Computed values

## Zr2S3 in No. 12
DFT-r2SCAN results
density of states within about 0.2 eV of the Fermi level: 0.472 states/eV per atom

## BaAsF in Cmcm
optB88-vdW results
remark: doubtful
density of states within about 0.2 eV of the Fermi level: 0.171 states/eV per atom